Computed values

| Crystal | Symmetry | Method | Energy of formation [eV/atom] | measured |
|---|---|---|---|---|
| RhLiS2 | No. 166 | r2SCAN | -0.92 | - |
| InZnPS | No. 160 | r2SCAN | -0.61 | - |
| CoCrSi2 | No. 4 | r2SCAN | -0.27 | - |
| Rh4MgSc3 | No. 229 | r2SCAN | -0.97 | - |
| clinopyroxene FeCaSi2O6 | - | r2SCAN+U+rVV10 | -2.93 | formation enthalpy = -2838.8 kJ/mol, or -2.9422 eV/atom (hedenbergite, 298.15 K) |
| ReSrN3 | No. 57 | r2SCAN+rVV10 | -0.68 | - |
| YSb3Te6 | No. 160 | r2SCAN+D4 | -0.50 | - |
| HfY4N4 | No. 87 | r2SCAN | -1.68 | - |